DFT results

- Hf3Tc2In (space group P4/mmm): the Boltzmann equation for a metal (on r²SCAN's electron-phonon coupling, with PBEsol's spin-orbit correction) r2SCAN electron mean free path at 300 K, including any spin-orbit correction 9.2 nm, ρ<sub>ph</sub>(300 K) from r2SCAN with any SOC correction 24.79 μΩ·cm, electrical resistivity of a square nanowire 8 nm wide at 300 K (r2SCAN, with any SOC correction) 39.1 μΩ·cm, Drude relaxation time at 300 K (r2SCAN, with any spin-orbit correction) 14.6 fs, resistivity anisotropy ρ<sub>max</sub>/ρ<sub>min</sub> 2.83, ρ<sub>ph</sub>(300 K) along the most conductive axis 19.45 μΩ·cm
- Hf2PbC (space group P63/mmc): r²SCAN with the coupling to phonons electronic heat capacity coefficient γ<sub>el</sub> (r2SCAN functional) 4.90 mJ/(mol K²)
- BiNbO4 (space group Pnna), temperature: 300: DFT (PBEsol) κ<sub>L</sub> along the c axis at 300 K from the phonon BTE with PBEsol 2.02 W/mK
- CaZnSi3O8 (space group P-1): HSE06 hybrid DFT phonon thermal conductivity in the direction of highest conductivity at 300 K from HSE06 Boltzmann transport calculations 4.15 W/mK
- In<sub>2</sub>V<sub>2</sub>O<sub>7</sub> (space group #227): r²SCAN+U, with HSE06's ε∞ highest Γ-point phonon frequency including LO–TO splitting 780 cm⁻¹, highest principal index of refraction 2.47
- La<sub>6</sub>Ge<sub>2</sub>AsTe<sub>3</sub> (space group #12): r²SCAN+rVV10 modulus of rigidity 36 GPa, Young's modulus 90 GPa
- MgHg<sub>2</sub>CdS<sub>4</sub> (space group #121): r²SCAN+rVV10 magnetic moment per atom 0.00 μB per atom
- Ni3Pb2S2 (space group R-3m): r2SCAN meta-GGA E<sub>f</sub> -0.38 eV/atom